DFT results

## monoclinic HfO₂, substitutional calcium on the hafnium site paired with substitutional fluorine on the oxygen site (CaHf–FO), charge 0, spin 1/2, on the O site with 3 Hf at a mean 2.08 Å, about C1 symmetry, nucleus: Hf with 7 O at 2.04 to 2.24 Å, 3.19 Å from the atom with the most spin
HSE06 results
remark: this charge is never the stable one; the isotropic part lacks core polarization
principal ¹⁷⁷Hf hyperfine value (smallest in size): -5.59 MHz
principal ¹⁷⁷Hf hyperfine value (middle in size): -5.62 MHz
principal ¹⁷⁷Hf hyperfine value (largest in size): -6.33 MHz